Computed values

Compound & Symmetry & Case & Functional & Remark & Smallest-magnitude principal value of the ¹⁷⁷Hf hyperfine tensor [MHz] & ¹⁷⁷Hf principal hyperfine coupling constant (middle by magnitude) [MHz] & ¹⁷⁷Hf A-tensor eigenvalue of largest magnitude [MHz] \\
\hline
baddeleyite-type HfO2 & - & Nb_Hf defect, charge 0, spin 1/2, about C1 symmetry, nucleus: Hf with 7 O at 2.04 to 2.24 Å, 3.41 Å from the atom with the most spin & HSE06 & hardly checked against measurements for such a metal; the isotropic part lacks core polarization & 19.8 & 20.6 & 21.7 \\
hafnon (HfO4Si) & - & F_O-V_O pair, charge 0, spin 1/2, about Cs symmetry, nucleus: Hf with 1 F at 2.06 Å and 7 O at 2.07 to 2.29 Å, 4.36 Å from the atom with the most spin & HSE06 & hardly checked against measurements for such a metal; this charge is never the stable one; the orbital term is left out, and may be large; the isotropic part lacks core polarization & 16.5 & 16.7 & 19.9 \\
HfO4Zr & Pc, No. 7 & W_Hf-Y_Hf pair, polar orthorhombic phase, Hf and Zr in alternate (001) planes, charge -1, spin 1, about C1 symmetry, nucleus: Hf with 7 O at 2.05 to 2.25 Å, 3.53 Å from the atom with the most spin & HSE06 & hardly checked against measurements for such a metal; the isotropic part lacks core polarization & 4.01 & 4.23 & 4.97 \\